{"compound": "Ti2V2C3", "space_group": "C2/m", "method": "r2SCAN+rVV10", "net spin moment [μB per atom]": 0.00}
{"compound": "Lu3SbSe2", "space_group": "#164", "method": "r2SCAN+rVV10", "volume per atom [Å3/atom]": 23.6}
{"compound": "Mn11Sb8", "space_group": "Pnma", "method": "r2SCAN meta-GGA", "enthalpy of formation [eV per atom]": -0.03}
{"compound": "Li4SrCu2(131)", "space_group": "#65", "method": "r2SCAN meta-GGA", "vacuum work function [eV]": 3.16}